Computed values

Q: What does PBEsol give for AlMgSe$_{2}$I (P2/m) (+5.4% [001]/[010] shear strain)?
A: The minimum optical phonon frequency ω$_{min}$ at the Γ point (imaginary modes negative) is 37.71 cm^-1.

Task: estimate the PBE result for a sheet of Bi2STe2.
Answer: minimum optical phonon frequency ω$_{min}$ at the Γ point (imaginary modes negative) 35.27 cm^-1

Task: estimate the LDA result for ordered Cd$_{0.5}$Zn$_{0.5}$Se (R3m) (+2% isotropic strain within the (0001) plane).
Answer: minimum optical phonon frequency ω$_{min}$ at the Γ point (imaginary modes negative) 42.00 cm^-1

Q: What does PET-OMAD-S (machine-learned potential) give for Ga$_{4}$PAs$_{2}$Sb (R3m)?
A: The minimum optical phonon frequency ω$_{min}$ at the Γ point (imaginary modes negative) is 41.77 cm^-1.

Task: estimate the r2SCAN result for CdSiBi$_{2}$ (I$\bar{4}$2d).
Answer: minimum optical phonon frequency ω$_{min}$ at the Γ point (imaginary modes negative) 17.26 cm^-1

Q: What does PET-OMat-S (machine-learned potential) give for V$_{3}$Nb$_{2}$TaN$_{6}$ (Pm)?
A: The minimum optical phonon frequency ω$_{min}$ at the Γ point (imaginary modes negative) is 167.2 cm^-1.

Task: estimate the PBEsol result for AsGa$_{2}$N$_{3}$ (Imm2).
Answer: minimum optical phonon frequency ω$_{min}$ at the Γ point (imaginary modes negative) 56.56 cm^-1

Q: What does PET-OMat-S (machine-learned potential) give for FePb2TaO6 (C2/m)?
A: The minimum optical phonon frequency ω$_{min}$ at the Γ point (imaginary modes negative) is -33.95 cm^-1.